Calculated properties

## F at an O vacancy near the interface of SiO₂ with Si-strained Si₀.₅Ge₀.₅(001), at a depth of 0.3 Å in the Si₀.₅Ge₀.₅ from interface 1
HSE06 results
remark: one site in one model; shallow levels aren't counted
stable charge with the Fermi level at the VBM of Si0.5Ge0.5: 1 e
stable charge with the Fermi level at the CBM of Si0.5Ge0.5: -1 e

## gaseous SbH2Cl, name: chlorodihydridoantimony
binary-encounter-Bethe (BEB) theory on G0W0 levels//ωB97X-D3(BJ) results
remark: not checked against measurements
electron energy at the peak of the ionization cross section: 59 eV

## diamond cubic Si [Fd-3m], B on Si's site next to interstitial Ni, charge 0, spin 1/2, about Cs symmetry, nucleus: Si with 1 B at 2.17 Å, 3 Si at 2.38 to 2.42 Å and 1 Ni at 2.54 Å, 2.54 Å from the atom with the most spin
HSE06 results
remark: the isotropic part lacks core polarization
isotropic ²⁹Si hyperfine coupling a: -23.9 MHz
axial ²⁹Si hyperfine coupling b (A∥ = a + 2b): -2.90 MHz

## Ba,Nb-codoped polar orthorhombic HfO₂ (Pca2₁) with 6.25% Ba and 12.5% Nb on the cation sites, stress-free, one SQS (Hf₂₆Nb₄Ba₂O₆₄), homogeneous switching, polar layers become spacers and spacers become polar
r2SCAN+rVV10 results
remark: not checked against measurements
switching barrier: 54.8 meV per formula unit
energy of the reversed state relative to the start, with the dopants left in place: -5.2 meV per formula unit
spontaneous polarization (half the charge switched along c): 49.7 μC/cm²

## 4H-CSi [P6₃mc], (P_Si + C_Si) complex, 4H polytype, charge 0, spin 1/2, on the quasi-cubic site of Si and the quasi-cubic site of Si, about C1 symmetry, nucleus: Si with 4 C at 1.88 to 1.93 Å, 3.03 Å from the atom with the most spin
PBEsol on HSE06 geometries results
remark: this charge is never the stable one; the isotropic part lacks core polarization
isotropic ²⁹Si hyperfine coupling a: -26.2 MHz
axial ²⁹Si hyperfine coupling b (A∥ = a + 2b): -1.44 MHz

## amino-functionalized (001) facet of monoclinic-phase HfO₂, carrying 3.8 NH₂ bridges and 3.8 OH bridges per nm², surface Hf atom (bonded to 5 O and N, and to O of the adsorbate; 1.1 Å below the adsorbate-free surface's top heavy atom) beside intact adsorbed O3, surface concentration Γ = 0.95 nm⁻²
PBEsol ΔSCF on r2SCAN+rVV10 geometries results
remark: its lab check passed, but had no case like this; the surface is metastable, as it has a lower form; its calibration, in a metal, may not carry over; at best metastable, as a reacted form is lower; a bond of the surface opens; less sure for a transition metal in a compound
core-level Hf 4f7/2 binding energy (from the vacuum level of the adsorbate-free surface, calibrated to one measured line): 20.18 eV

## the reaction CH3CHCHC* → CH2CHCHC* + H* on Rh(100)
rev-vdW-DF2 results
remark: this method missed its lab check
activation barrier from the adsorbed reactant: 0.56 eV

## RuSi [Pm-3m], Au_Ru
r2SCAN results
Bader charge of Au: -0.82 e
magnetic moment of Au: 0 μB
relaxation volume: 7.8 Å³
shortest Au-Si distance: 2.64 Å
shortest Au-Ru distance: 2.89 Å

## lone Nb atom on free-standing trigonal-prismatic (1H) monolayer MoS₂ with two O replacing the stacked S pair of one column
HSE06+rVV10 on r2SCAN+rVV10 geometries results
remark: the same calculation in r2SCAN+rVV10 missed its lab check
energy relative to the free atom (at the transition state for passing through): -1.88 eV
energy relative to an adatom on the pristine sheet (at the transition state for passing through): 0.81 eV

## Cr impurity at the bcc-Mo Σ13(510)[001] STGB, substitutional at the most open Mo site, one solute per 0.76 nm²
r2SCAN results
remark: this method missed its lab check
segregation energy from a substitutional site in bulk Mo (negative if bound): -0.06 eV

## m-O₂Zr, (Sr_Zr + C_O) complex, charge -1, spin 1/2, on the O site with 3 Zr at a mean 2.09 Å, about C1 symmetry, nucleus: Zr with 6 O at 2.04 to 2.32 Å and 1 C at 2.27 Å, 2.27 Å from the atom with the most spin
PBEsol on HSE06 geometries results
net spin on the atom (in its Voronoi cell): 0.022 electrons

## bare Cu(111) substrate, ordered monolayer of the carboxylic acid C8H8O2 (R-COOH → RCOO* + ½ H2, R = benzyl)
BEEF-vdW on rev-vdW-DF2 geometries results
remark: this kind of calculation missed its lab check
packing density with the lowest energy per molecule (out of 3.64, 4.55 and 5.21): 4.55 molecules/nm²

## α-quartz O₂Si [P3₂21], (Cuᵢ + Sn_Si) complex, charge 0, spin 1/2, about C1 symmetry, nucleus: Si with 4 O at 1.59 to 1.62 Å, 3.21 Å from the atom with the most spin
DD-PBE0 on HSE06 geometries results
remark: this charge is never the stable one
net spin on the atom (in its Voronoi cell): 0.002 electrons

## one F adatom on adsorbate-free wurtzite ZnO(10-10)
transition-state theory on r2SCAN+rVV10 results
remark: this method missed its lab check on barriers; may depend on the cell and k-mesh
rate per path of hopping in the easiest direction (25 °C): 1.5e+06 s⁻¹
rate per path of hopping in the easiest direction (100 °C): 3.5e+07 s⁻¹
rate per path of hopping in the easiest direction (250 °C): 1.2e+09 s⁻¹
rate per path of hopping in the easiest direction (400 °C): 8.8e+09 s⁻¹

## amorphous InGaZnO_x (In/Ga/Zn molar ratio 3/1/1), In atom (neighbours O at 2.09, 2.12, 2.14 and 2.21 Å; H at 1.75 Å; nearest metal Ga at 3.11 Å; 1.75 Å from the defect) at an O vacancy with one H 2.2 Å away (charge -1; as H on metal; the missing O was bonded to 4 In; the metals nearest to the vacant site are In at 1.8 Å, In at 2.0 Å, In at 2.4 Å, In at 2.6 Å and In at 3.7 Å)
HSE06 ΔSCF on r2SCAN geometries results
remark: not checked against measurements; a learned potential made the glass; it may ionize in a larger cell; metals trap two of the electrons, and in HSE06 such forms are almost never as stable as charge +1; without the cell's charged background, about 0.2 eV higher per unit of positive charge
core-level In 3d binding-energy shift (relative to its element's mean in the defect-free film): -0.16 eV

## amorphous GaZnO_x (Ga/Zn = 2/1), O atom (bonded to 2 Ga and 1 Zn; 2.33 Å from the defect) at an O vacancy (charge +2; the missing O was bonded to 3 Ga; nearest metals Ga at 1.7 Å, Ga at 1.9 Å, Ga at 2.5 Å, Ga at 3.3 Å and Zn at 3.3 Å)
HSE06 on r2SCAN geometries results
remark: such values missed their lab check; a learned potential made the glass; includes a lasting rearrangement of the glass
quadrupole coupling C_Q of ¹⁷O: -4.40 MHz